Computed values

C substituting for Si at the metastable form of the coincidence interface of Si-terminated NiSi2(111) with O-terminated α-quartz SiO2(0001), substituting for Si 0.7 Å from the interface plane, one solute atom per 0.88 nm², matched at 7:4 surface cells, rotated by 19.1°, SiO2 strained by 2.4% and 2.4% | DFT (r2SCAN) (remark: not checked against measurements; an idealized interface, with no sites tried inside the SiO2; the partner has distorted; the clean interface may be only metastable) | segregation energy from its most stable form, off the lattice sites beside an empty Si site, in bulk NiSi2 (negative if bound): -2.33 eV